Task: estimate the r2SCAN on r2SCAN+rVV10 geometries result for chlorine-doped 2H-WSe2 (P63/mmc) at a doping concentration of 2.0×10²¹ cm⁻³ (6.25% of Se sites) (bulk layered crystal, periodic array of neutral dopants, at the undoped r2SCAN+rVV10 lattice, no spin-orbit coupling) (remark: the same calculation in HSE06 missed its lab check).
Answer: calculated change in the band gap (undoped host with as many electrons in jellium) -0.010 eV

Task: estimate the r²SCAN result for InAs (F-43m) with Hg on 6.25% of the In sites (1.1×10²¹ cm⁻³) (periodic array of neutral dopants, at the undoped r2SCAN+rVV10 lattice, no spin-orbit coupling) (remark: the same calculation in HSE06 missed its lab check).
Answer: calculated change in the band gap (undoped host with as many holes in jellium) 0.021 eV, rise of the absorption edge (undoped host with as many holes in jellium) 0.573 eV, optical effective mass (undoped host with as many holes in jellium) 0.504 m_e and unscreened plasma energy (undoped host with as many holes in jellium) 1.74 eV